DFT-LDA predicts that Si2CGe in P-4m2 has a D(E) averaged from about 0.4 eV below to about 0.4 eV above EF of 0.130 states/eV per atom.
DFT (PBEsol) predicts that the yttrium thorium nitride Y₃ThN₄ in Pm3̄m, No. 221 has a D(E) averaged from about 0.4 eV below to about 0.4 eV above EF of 0.177 states/eV per atom, a G_Hill of 112.7 GPa, an E_VRH of 279.3 GPa, a highest phonon frequency at q = 0 for the cell used in the calculation of 400.9 cm^-1, a ΔH_mix relative to ThN (Fm3̄m) and YN (Fm3̄m) of 1.133 meV per atom and a Poisson's ratio (Hill) of 0.239.
rev-vdW-DF2 predicts that neutral antisite Mo on the Ta sublattice (next to 2 Mo and 6 Ta) in intermetallic TaMo in R3̄m, No. 166 (32-atom supercell) has a D(E) averaged from about 0.4 eV below to about 0.4 eV above EF of 0.709 states/eV per atom.
DFT (PBE) gives the scandium zirconium copper silicide ScZrCu₂Si₄ in P4mm, No. 99 a D(E) averaged from about 0.4 eV below to about 0.4 eV above EF of 0.452 states/eV per atom.
optB88-vdW gives the tantalum niobium tungsten carbide Ta₂NbW₃C₅ in P1, No. 1 a D(E) averaged from about 0.4 eV below to about 0.4 eV above EF of 0.413 states/eV per atom and a ΔH_mix relative to Nb₃W₃C₅ (Cm) and Ta₃W₃C₅ (Cm) of 1.816 meV per atom.
r2SCAN meta-GGA predicts that the hafnium titanium niobium nitride Hf₂TiNb₃N₆ in P3m1, No. 156 has a D(E) averaged from about 0.4 eV below to about 0.4 eV above EF of 0.299 states/eV per atom.
DFT (PBEsol) predicts that Hf substituting for Zr in BaZrAg2Sb4 in P4mm (1 in 4) (remark: doubtful) has a D(E) averaged from about 0.4 eV below to about 0.4 eV above EF of 0.361 states/eV per atom.
DFT (PBE) predicts that face-centered cubic Hf has a D(E) averaged from about 0.4 eV below to about 0.4 eV above EF of 1.499 states/eV per atom.
DFT-LDA predicts that Pt2B in P63/mmc has a D(E) averaged from about 0.4 eV below to about 0.4 eV above EF of 0.525 states/eV per atom.
DFT (PBE) predicts that an Al dopant on a Si site (14-fold site) in titanium tantalum silicide TiTaSi₄ in F222, No. 22 (1 in every 24 substituted) (remark: doubtful: the average over energy may be far from the value at the Fermi level itself, and can even change the other way) has a D(E) averaged from about 0.4 eV below to about 0.4 eV above EF of 0.266 states/eV per atom.
WC predicts that ZrVSi4 in F222 has a D(E) averaged from about 0.4 eV below to about 0.4 eV above EF of 0.336 states/eV per atom.
r2SCAN meta-GGA predicts that a neutral As vacancy in ThCr2Si2-type BaRh2As2 in I4/mmm (25-atom cell) has a D(E) averaged from about 0.4 eV below to about 0.4 eV above EF of 0.506 states/eV per atom.
DFT (PBEsol) gives a Si dopant on a Be site (6-fold site) in intermetallic Be₅Au in F4̄3m, No. 216 (Si doping level: 2.5%) a D(E) averaged from about 0.4 eV below to about 0.4 eV above EF of 0.172 states/eV per atom.
DFT (PBEsol) gives L12 Ir₃Ta a D(E) averaged from about 0.4 eV below to about 0.4 eV above EF of 0.412 states/eV per atom.
r2SCAN meta-GGA predicts that intermetallic Li₅TlIn in R3m, No. 160 has a D(E) averaged from about 0.4 eV below to about 0.4 eV above EF of 0.304 states/eV per atom.
AM05 gives Cl substituting for C in HfNbCN in R3m (1 in 7) a D(E) averaged from about 0.4 eV below to about 0.4 eV above EF of 0.378 states/eV per atom.